First-principles data

Compound; Symmetry; Theory; Result
AuCuY; No. 63; r2SCAN; states at Fermi level with spin-orbit coupling 0.42 per eV per atom
La3AgSnSe7; P63; r2SCAN+rVV10; mean electron mass 0.89 m_e
ZnCdTe2; No. 115; HSE06; "calculated least direct gap 1.82 eV; calculated band gap with spin-orbit coupling 1.52 eV; calculated least direct gap with spin-orbit coupling 1.52 eV"
Ti4Nb3Al; P4/mmm; r2SCAN; "colour CIELAB (L*) 81; colour CIELAB (a*) 2; colour CIELAB (b*) 9; colour CIELAB (C*) 9"
SnRbCsTeS2; No. 12; r2SCAN+rVV10; elastic constant (C46) 0.1 GPa
ZrCuP; P-6m2; r2SCAN; "mean Bader charge (Zr) 1.64 e; mean Bader charge (Cu) -0.41 e; mean Bader charge (P) -1.22 e"
TiLaKS4; No. 11; r2SCAN+rVV10; "nearest neighbours (Ti–S) 2.24 Å; nearest neighbours (La–S) 2.90 Å; nearest neighbours (K–S) 3.19 Å"
Al8Au4BaSi; No. 139; r2SCAN; "interband ε2 (0.5 eV) 110; interband ε2 (0.75 eV) 60; interband ε2 (1 eV) 30; interband ε2 (1.25 eV) 15; interband ε2 (1.5 eV) 10; interband ε2 (2 eV) 8.4"